DFT results

Formula & Symmetry & System & Functional & Remark & Result \\
\hline
S3 Ti1 & P21/m & - & GFN1-xTB (tight binding) & doubtful & mean electron mass 0.58 electron masses \\
orthorhombic CaBr2 & - & - & PBEsol & - & static permittivity 7.5 \\
ordered MoS1.25Se0.75 & P3m1 & - & PBE+D3(BJ) & - & volume 18.2 Å³ per atom \\
Mg3 S1 Se5 Zn3 & Cm & (001) biaxial strain, ε = +0.75% & PBE & - & mean electron mass 0.14 electron masses \\